Calculated properties

formula  space group  case  expt.  theory  remark  m_e* [m₀]
monoclinic WMoO6  Pm, no. 6  +2.4% (001) biaxial strain  -  optB88-vdW  doubtful  1.10
trigonal GeBi2Sb2Te7  P3m1, no. 156  -  -  DFT-LDA  doubtful: the gap is so narrow that the bands may be inverted  0.10
AlB3N2As2  Pmm2  at 4 GPa  -  GLLB-SC  -  0.45
rhombohedral Ag2TaNbO6  R3, no. 146  external pressure of 6 GPa  -  GGA-PBE  -  0.45
CsFeS2  Immm  +1% uniaxial strain along [010]  -  GGA-PBE  doubtful: it relaxed to a cell whose proportions differ from the given one's by over 8%  3.20
Al2B2N3As  Pmm2  at 6 GPa  -  rVV10  -  0.20
orthorhombic BaSnZr2O6  Pmm2, no. 25  -  -  AM05  -  0.80
CuInPI  I212121  +1.5% shear strain between [010] and [001]  -  GGA-PBE  doubtful: the gap is so narrow that the bands may be inverted  0.06
trigonal Ga6PN5  P31m, no. 157  -  -  GGA-PBE  -  0.15
wurtzite cadmium(II) selenide  P6_3mc, no. 186  -  electron mass 0.13 m_e (wurtzite, 300 K)  GGA-PBEsol  -  0.05
rhombohedral Pb6ZnTe7  R-3m, no. 166  -  -  GGA-PBEsol  doubtful: the gap is so narrow that the bands may be inverted  0.13
trigonal Mg2Hg3Zn3S8  P3m1, no. 156  -  -  PW91  -  0.11